Calculated properties

Crystal  Case  Theory  Lowest Wiberg bond order from Mo to the ligand's phenolic O  Highest Wiberg bond order from Mo to the ligand's phenolic O  Wiberg bond order from Mo to oxo
aqueous species MoO2(C6H4O2)2²⁻  distorted octahedral, singlet, ligand bound by 4 phenolic O; ligand, in any protonation state: catecholate  ωB97M-V/SMD//B3LYP-D4 with no outer waters  0.38  0.60  1.60